Calculated properties

Within GGA-PBEsol, In3Ga2P3As2 in Imm2 is found to have a shear modulus (Hill average) of 35.07 GPa and a Young's modulus (Hill average) of 89.67 GPa.